DFT results

Crystal  Symmetry  System  Method  Result
Ta3VC4  #221  -  PBEsol  theoretical band gap 0.00 eV
SnGeClF3  #198  -  r2SCAN+rVV10  volume 18.0 Å³ per atom
Ag2Ir2O7  #227  -  r²SCAN  density 9.25 g/cm³; energy above competing phases -20 meV/atom; cohesive energy 4.22 eV/atom; states at Fermi level 0.72 per eV per atom
ilmenite-type NiMnO3  -  (0001) face, slab: large  the study of adsorption in HSE06+D4 (starting from r2SCAN's structures)  adsorption energy of CO by HSE06+D4 -0.53 eV
NbSeS  #150  -  rev-vdW-DF2  density 5.30 g/cm³; energy above competing phases 43 meV/atom; states at Fermi level 0.90 per eV per atom
Ca2Pd3Ag14  #166  -  r²SCAN  density 8.78 g/cm³; energy above competing phases 33 meV/atom; cohesive energy 3.14 eV/atom; states at Fermi level 0.29 per eV per atom
Ga5O7(OH)  #186  Zn dopant on a Ga site (ZnGa)  r2SCAN, against HSE06's band edges  defect's deepest level, from the nearer band edge 1.23 eV; dopant acceptor level above the valence-band top 1.23 eV
Sc13S16  #166  -  r²SCAN  magnetic moment 0.00 μB per atom